* F6K3La (C2/m): hybrid DFT (HSE06) unit-cell edge length a 11.50 Å, lattice parameter b 6.733 Å, unit-cell edge length c 6.570 Å, density 2.927 g/cm3, mean nearest-neighbour distance 2.412 Å, β (conventional cell) 124.3 degrees
* NTi2Zn MAX phase, substitutional antimony on the zinc site, 1 in 8: DFT (r2SCAN) unit-cell edge length a 3.009 Å, unit-cell edge length c 13.38 Å, mean distance between the dopant and its 12 nearest neighbours 2.925 Å, atomic volume change ΔΩ/Ω0 0.847 %
* TiO (P-62m), Na substituting for Ti (6-fold site), 1 in 18: r²SCAN+SOC electronic density of states near the Fermi level (within about 0.4 eV) 0.219 states/eV per atom
* B2Mo2Ta (100) surface (P4/mbm), 9.1 Å film: v2-sregTM electronic density of states near the Fermi level (within about 0.2 eV) 0.568 states/eV per atom
* Cr3MoRh4 (100) surface (I4/mmm), 9.3 Å film: WC (remark: not the ground state; doubtful: it includes the strain energy of another functional's geometry) γ_surf 2.9 J m⁻²
* Sr2Zn2GeSn (P-6m2), (11-20) surface, 4.5 Å film: DFT (r2SCAN) IP 3.3 eV
* TaWMo2N4 (C2), neutral N vacancy (next to 3 Mo, 1 Ta and 2 W), 24-atom cell: r²SCAN+SOC electronic density of states near the Fermi level (within about 0.4 eV) 0.376 states/eV per atom
* Ir2MgSc3 (P4/mmm): DFT (r2SCAN) electronic density of states near the Fermi level (within about 0.4 eV) 0.468 states/eV per atom
* LiN3 (11-20) surface (R-3m), 8.1 Å film: DFT (r2SCAN) electron affinity χ 2.2 eV
* Ag2NaPS4 (I-42m): DFT (r2SCAN) unit-cell edge length a 6.133 Å, unit-cell edge length c 9.549 Å
* L12 NbRu3, substitutional tantalum on the niobium site, 1 in 8: DFT (r2SCAN) electronic density of states near the Fermi level (within about 0.4 eV) 1.054 states/eV per atom
* BaGa2O4 (Cc): DFT-LDA computed largest energy gap near the Fermi level 2.891 eV, computed gap between the highest occupied and lowest unoccupied levels 2.891 eV
* S5SeSn2V (Cm), isolated sheet, 2 layers: rVV10 mean nearest-neighbour distance 2.495 Å, distance between the outermost atomic planes 9.263 Å, average spacing between neighboring layers 5.787 Å
* MgY3Zn4 (R-3m), substitutional indium on the magnesium site, 1 in 4: DFT (PBEsol) substitutional energy -0.1 eV
* GaTaV2 (P4/mmm), substitutional tin on the gallium site, 25% Sn: DFT (r2SCAN) unit-cell edge length a 3.230 Å, unit-cell edge length c 5.814 Å, mean distance between the dopant and its 14 nearest neighbours 2.906 Å, atomic volume change ΔΩ/Ω0 2.850 %
* As8Ga9N (P31m), neutral arsenic-on-gallium antisite defect (site 1 of 4), 36-atom cell: DFT (r2SCAN) computed largest energy gap near the Fermi level 0.368 eV, computed gap between the highest occupied and lowest unoccupied levels 0.368 eV
* CoGeTi (P6_3mc): DFT-LDA electronic density of states near the Fermi level (within about 0.2 eV) 0.997 states/eV per atom
* CsRbTe (P4/nmm), substitutional antimony on the tellurium site, 1 in 8: DFT (r2SCAN) (remark: doubtful) largest atomic spin magnetic moment 0.686 Bohr magnetons
* Co3Se2Sn2 (R-3m), substitutional tellurium on the selenium site, 1 in 8: DFT (PBEsol) (remark: doubtful: the smearing may have much effect on the result) total magnetic moment per cell 3.198 Bohr magnetons, largest atomic spin magnetic moment 0.285 Bohr magnetons
* L10 CoNi (110) surface, 3.4 Å film: EAM (force field) γ_surf 3.0 J m⁻²
* Al2AuCaPt (100) surface (P4/nmm), 6.4 Å film: DFT (r2SCAN) (remark: doubtful) electronic density of states near the Fermi level (within about 0.2 eV) 0.357 states/eV per atom
* InAl2P3 (P3m1), Ge substituting for Al (site 4 of 4), 1 in 16: DFT (r2SCAN) (remark: doubtful: the moment doesn't fit the electron count, so bands are partly filled on this k-mesh) total magnetic moment per cell 0.556 Bohr magnetons, largest atomic spin magnetic moment 0.088 Bohr magnetons
* CdHgSe2 (Cm): hybrid DFT (HSE06) V/N 29 Å³ per atom
* BaFe2Al9 (P6/mmm), Pt substituting for Fe, 1 in 4: HISS electronic density of states near the Fermi level (within about 0.4 eV) 0.301 states/eV per atom
* AgAl3 (001) surface (P4/nmm), 15.8 Å film: PET-OMAD-S (machine-learned potential) γ_surf 1.2 J m⁻²
* ZnSb2 (P21/c): hybrid DFT (HSE06) V/N 31 Å³ per atom
* Cr3HfTi2N6 (P3m1), neutral N vacancy (site 5 of 6), 48-atom cell: DFT (r2SCAN) electronic density of states near the Fermi level (within about 0.4 eV) 0.288 states/eV per atom, spin polarization near the Fermi level -7.29 %, total magnetic moment per cell 29.79 Bohr magnetons, largest atomic spin magnetic moment 2.522 Bohr magnetons
* Pd13Rh2 (100) surface (P-1), 9.0 Å film: HISS work function 4.8 eV
* Br3CsPd (010) surface (C2/m), 5.4 Å film: mBEEF (remark: doubtful: it includes the strain energy of another functional's geometry) γ_surf 0.1 J m⁻²
* Ge5SnTe6 (Cm), substitutional indium on the germanium site (site 4 of 5), 1 in 15: DFT (r2SCAN) unit-cell edge length a 7.860 Å, lattice parameter b 4.248 Å, unit-cell edge length c 20.96 Å, mean distance between the dopant and its 6 nearest neighbours 3.133 Å, atomic volume change ΔΩ/Ω0 0.669 %
* Ba2LaO6Ru (R-3), substitutional bromine on the oxygen site, 1 in 18: B3PW91 (remark: not the ground state; doubtful: the moment doesn't fit the electron count, so bands are partly filled on this k-mesh) computed largest energy gap near the Fermi level 1.331 eV, computed gap between the highest occupied and lowest unoccupied levels 0.000 eV, total magnetic moment per cell 5.5 Bohr magnetons, largest atomic spin magnetic moment 2.122 Bohr magnetons
* orthorhombic BeN2Si, substitutional selenium on the beryllium site, 6.25% Se: DD-RSH-CAM computed largest energy gap near the Fermi level 4.215 eV, computed gap between the highest occupied and lowest unoccupied levels 4.215 eV